First-principles data

Crystal & Symmetry & Case & Functional & Remark & Result \\
\hline
reaction Rh(CH2CHCH2)3(g) + 18 HCOOH(g) → Rh(s) + 27 CO(g) + 33/2 H2(g) + 9 H2O(g) & - & - & r2SCAN+rVV10//rev-vdW-DF2 & this method missed its lab check, putting depositions too far uphill & electronic reaction energy 30.85 eV; reaction free energy with each gas at 1 bar (200 °C) 3.59 eV; reaction free energy with each gas at 1 bar (300 °C) -1.09 eV; reaction free energy with each gas at 1 bar (400 °C) -5.79 eV \\
initially bare amorphous InGaZnO4, after replacing 7.7 O per nm² by 2 Cl each & - & removal of one surface atom as GaCl3(g), 1.16 nm² cell & rev-vdW-DF2//r2SCAN+rVV10 & not checked against measurements; a rebuilt layer, which a real surface needn't reach; an upper bound; one patch of a glass that a learned potential made & removal energy (at the easiest site found, with any ligands taken from the surface) 1.31 eV \\
a 5-atom Ti cluster on Ru(0001) & - & unreacted with the surface & r2SCAN+rVV10 & this method missed its lab check; the program warned about an electronic state & energy of the heaped or upright form less the flat-lying form 3.44 eV \\
methylated amorphous SiO$_2$ as a model for SiOCH, with 2.8 Si–CH$_3$ nm⁻² and 1.4 OH nm⁻² & - & reaction BuCHCH2 → C6H12(CH3)* (in which the surface's Si-C bond parts, with what it took from the surface in brackets; BuCHCH2 = 1-hexene), 1.45 nm² periodic slab model & optB88-vdW//r2SCAN+rVV10 & not checked against measurements; one patch of a glass that a learned potential made; the slab may have a lower form & reaction energy (from the separated reactants to the adsorbed products) -1.23 eV \\
monoclinic HfO2 & P21/c & Sr on Hf's site, net spin 2 μB at charge +2 and 1 μB at charge +1, in a metastable form at charge +2 & DD-r2SCAN + one-dimensional multiphonon theory with HSE06 coupling & the host also self-traps holes; from an extrapolated curve; such values missed their lab check badly, and real capture can be far faster & direct multiphonon capture cross-section at 300 K (hole capture at charge +1) 4.2e-17 cm² \\
Ge(111) with one Cl on each top Ge atom & - & etch step (*Ge)3GeCl + H(g) → (*Ge)2GeHCl + *Ge• (H• breaking the Ge-Ge back bond), in-plane supercell area: 1.25 nm2 & HSE06-D3(BJ)//r2SCAN+rVV10 & this method missed its lab check on barriers; semilocal DFT tends to lower or remove radicals' barriers; the saddle may be that of another motion & activation barrier (from the adsorbed state) 0.20 eV; transition-state energy (relative to the separated reactants) 0.17 eV; overall barrier (largest rise from any state to a later one) 0.20 eV \\
SiH$_2$(NSi$_2$H$_6$) + H⁻ channel of DEA to gaseous SiH$_3$(NSi$_2$H$_6$) & - & - & PBE0-D3(BJ)//ωB97X-D3(BJ) & not checked against measurements & thermochemical threshold energy at 0 K 3.09 eV \\
the reaction Mo(NH)(PF3)2* → MoN(PF3)2* + H* on Mo/N-terminated β-Mo2N(001) & - & - & rev-vdW-DF2 & - & N-H distance in the transition state (breaking bond) 1.40 Å; magnitude of the transition state's imaginary frequency (rigid slab) 1189 cm-1; net Bader charge on the adsorbate in the transition state -1.16 e; zero-point correction to the forward barrier -0.23 eV \\
Σ67 (337)[1-10] symmetric tilt grain boundary in fcc Ir & - & - & r2SCAN + Landauer transport & this method missed its lab check; may not be converged & specific resistance 0.603 fΩ m²; mean electron reflection probability 55.0 %; Landauer conductance per area 0.9117 ×10¹⁵ S/m² \\
F–Si(100)(2×1) with one Si–F bond per dimer atom & - & surface Si atom (bonded to 2 Si, and to C and Ga of the adsorbate; 1.2 Å below the adsorbate-free surface's top heavy atom) beside reacted GaMe3 (split into C2H6Ga (on Si) and CH3 (on Si)), 0.85 nm⁻² coverage & HSE06 ΔSCF on r2SCAN+rVV10 geometries & its lab check passed, but had no case like this; other products may be lower & core-level Si 2p3/2 binding energy (from the vacuum level of the adsorbate-free surface, calibrated to one measured line) 105.31 eV; core-level Si 2p3/2 binding-energy shift (relative to the substrate's own line) -0.41 eV \\
gaseous PdCl & - & name: palladium monochloride & ωB97M-V without VV10//ωB97X-D3(BJ) & - & dipole moment 5.18 D \\
amorphous In-Ga-O with In:Ga = 3:1 & - & In atom (bonded to 6 O at 2.05 to 2.31 Å), no defects, quench #1 & r2SCAN with semicore states & such values missed their lab check, which had only other elements; a learned potential made the glass & quadrupole coupling C_Q of ¹¹⁵In -261 MHz \\
molybdenum disilicide & #139 & C11b-type, [100] compression, transverse and shear stresses relaxed & r2SCAN & past the first instability in r2SCAN & lowest phonon frequency (over a small supercell's wavevectors without the translations, negative if imaginary, at 12% compressive strain) -3.40 THz; lowest phonon frequency (over a small supercell's wavevectors without the translations, negative if imaginary, at 14% compressive strain) -5.49 THz \\
Cl on O's site in amorphous In-Ga-Zn oxide (In:Ga:Zn = 1:1:2) & - & at an O site originally bonded to Zn at 1.97 Å, Zn at 2.07 Å, In at 2.13 Å, In at 2.29 Å & HSE06 & a learned potential made the glass; not checked against measurements; one site in one model & reaction energy of filling the O vacancy (negative if favourable) (from ½Cl2, charge 0 when empty and +1 when filled, Fermi level at the conduction band minimum) -1.73 eV; reaction energy of filling the O vacancy (negative if favourable) (from ½Cl2, charge +2 when empty and +1 when filled, Fermi level at the conduction band minimum) -2.63 eV \\
beta-silicon carbide & - & Si on the C site, ground-state configuration in each charge state & HSE06 & not checked against measurements & isotropic principal value of the elastic dipole (positive if it expands the crystal) (charge 0) 22.4 eV \\
SiBr$_2$N(CH$_3$)$_2$/TaSi$_2$(10-12) (Si-terminated) & - & - & rev-vdW-DF2 & this method missed its lab check & formation energy (against CH4(g), NH3(g), SiH4(g), HBr(g) and H2(g)) -1.89 eV \\
short-circuited TiN(111)/Al$_{0.67}$Sc$_{0.33}$N(0001)/TiN(111) capacitor with a wurtzite film and Ti-terminated electrodes & - & 8 cation layers, ordered alloy whose minority cations form zigzag chains, rocksalt TiN pseudomorphic to the film, single ferroelectric domain, abrupt junctions & r2SCAN+rVV10 & not checked against measurements & lower principal strain of the electrode to fit the film (positive if tensile) -5.6 %; higher principal strain of the electrode to fit the film (positive if tensile) -5.1 % \\
bare W(110) versus amorphous TiO2 with 4.1 OH per nm² & - & initial uptake of tetrakis(dimethylamido)hafnium after the inhibitor acetic acid (100 Pa; a layer with a one-molecule gap in each cell wherever it stays), precursor at 10 Pa & transition-state theory on optB88-vdW//r2SCAN+rVV10 (no better than guessing on published processes) & r2SCAN+rVV10 missed its lab check on sticking probabilities; first steps on ideal surfaces, not a film's selectivity; one patch of a glass that a learned potential made; this approach missed its lab check on selectivity; uptake on TiO2 may be too high; uptake on W(110) is rough & log10 of the uptake rate on W(110) over that on TiO2 (150 °C) -28.1; log10 of the uptake rate on W(110) over that on TiO2 (250 °C) -24.8; log10 of the uptake rate on W(110) over that on TiO2 (350 °C) -22.4 \\
BeI + I⁻ channel of DEA to gaseous BeI$_2$ & - & - & B2GP-PLYP-D3(BJ)//ωB97X-D3(BJ) & not checked against measurements & thermochemical threshold energy at 0 K 1.00 eV \\
Cu (111), bare & - & benzenethiol adsorbed, 0.88 nm² periodic slab model & r2SCAN+rVV10 & - & change in the cell's dipole moment on adsorption (positive if its positive end points outward) 0.50 e Å; change in work function on adsorption -1.02 eV; zero-point correction to the adsorption energy 0.02 eV; harmonic entropy of adsorption (250 °C, 1 bar) -173 J/(mol K) \\
amorphous-phase In$_2$O$_3$ & - & O atom (bonded to 4 In at 2.10 to 2.24 Å), no defects, quench #2 & r2SCAN with semicore states & such values missed their lab check; a learned potential made the glass & quadrupole coupling C_Q of ¹⁷O -2.59 MHz \\
Mg-Si co-doped wurtzite AlN with 8.33% Mg and 8.33% Si on the cation sites & - & (0001) film, -1% biaxial strain, one Al$_{40}$Mg$_4$Si$_4$N$_{48}$ SQS, single-domain & r2SCAN & not checked against measurements & piezoelectric constant e33 1.26 C/m²; piezoelectric constant e31 -0.63 C/m²; piezoelectric constant e15 -0.37 C/m²; piezoelectric constant e31,f of a clamped film -0.97 C/m² \\
Mo substituting for one Si atom in the outermost atomic layer of Si-terminated NbSi$_2$(10-12) & - & optimized geometry has Mo off its nominal site & rev-vdW-DF2 & this method missed its lab check on pure metals & substitution energy (Mo taken from solid Mo, Si returned to solid Si) 2.42 eV; segregation energy (from the like site 4.1 Å deep, negative if this site is favored) 0.21 eV \\
short-circuited Ru(0001)/Hf$_{0.5}$Zr$_{0.5}$O$_2$(111)/Ru(0001) capacitor with a polar Pca2_1 film & - & 6 cation planes thick, ordered alloy, hcp Ru strained to fit the film, abrupt single-domain model, polarization counted from cubic fluorite, with Al in place of all the outermost cations and 1/2 O removed for each outermost cation at its top interface, polarized away from the top interface & r2SCAN+rVV10 & the same calculation in HSE06 missed its lab check & electron barrier (interface that the polarization points away from) 1.95 eV; electron barrier (interface that the polarization points toward) 1.99 eV; hole barrier (interface that the polarization points away from) 2.62 eV; hole barrier (interface that the polarization points toward) 2.58 eV \\